Q: What does PBEsol give for lithium-site indium (In_Li) in Li2Sn5 in P4/mbm, No. 127 (site fraction 1/8)?
A: The lattice constant a is 10.31 Å, the lattice constant c is 3.093 Å, the mean distance from the doped site to its 12 nearest neighbours is 3.197 Å and the change in volume per atom is 2.290 %.

Q: What does PET-OMat-S (machine-learned potential) give for the (001) surface of FeB in Cmcm (5.9 Å film)?
A: The surface energy is 3.03 J/m².

Task: estimate the LDA result for a (100) film of LiAl3 (about 10 Å thick, with Mg for the outermost Al).
Answer: density of states within about 0.2 eV of the Fermi level 0.409 states/eV per atom

Q: What does PBEsol give for nitrogen-site carbon (C_N) (site 3 of 4) in alpha-Ge3N4 (site fraction 1/16) (remark: doubtful)?
A: The calculated widest gap near the Fermi level is 1.310 eV.

Q: What does PBEsol give for lithium-site cadmium (Cd_Li) in LiFeP in P4/nmm, No. 129 (25% Cd doping) (remark: doubtful)?
A: The lattice constant c is 5.799 Å, the mean distance from the doped site to its 9 nearest neighbours is 2.773 Å and the change in volume per atom is 2.857 %.

Q: What does PBEsol give for ordered Au2PbAsP0.5Sb0.5 in Cm, No. 8?
A: The density of states within about 0.4 eV of the Fermi level is 0.374 states/eV per atom.

Q: What does PET-OMAD-S (machine-learned potential) give for a neutral hydrogen interstitial defect (H_i) in MgPb2SSe2 in P-3m1, No. 164 (24-atom cell, μi = μi(pure element))?
A: The formation energy is 1.06 eV.

Q: What does PBEsol give for substitutional phosphorus (P_C) in a sheet of C (site fraction 1/32)?
A: The ionization potential is 4.41 eV.

Task: estimate the LDA result for GaAlN2 in P4/mmm (remark: doubtful: it includes the strain energy of another functional's geometry).
Answer: formation energy -1.14 eV per atom

Q: What does PBE give for the (0001) surface of β-Si3N4 in P63/m (5.9 Å film)?
A: The electron affinity is 3.88 eV.
Experimentally, Si3N4 (amorphous) has an electron affinity of 2.1 eV.

Q: What does WC give for the (100) surface of SnSi2 in I41/amd (8.2 Å film, hydrogen-capped)?
A: The electron affinity is 3.75 eV.

Q: What does LDA give for ordered Hf0.5Ti0.5GeSi in C2, No. 5?
A: The density of states within about 0.2 eV of the Fermi level is 0.339 states/eV per atom.

Task: estimate the PBEsol result for Y4AsPS3 in P-6m2.
Answer: bulk modulus 71 GPa

Task: estimate the PBEsol result for a (100)-oriented RbCuTe surface in P4/nmm, No. 129 (t_film = 4.7 Å).
Answer: ionization potential 2.42 eV

Q: What does rVV10 give for Zn3In2Te6 in P3m1, No. 156?
A: The lattice constant a is 4.404 Å and the lattice constant c is 21.36 Å.

Q: What does LDA give for the (010) surface of CoCuAl2 in Cmmm (14.0 Å film)?
A: The work function is 4.75 eV.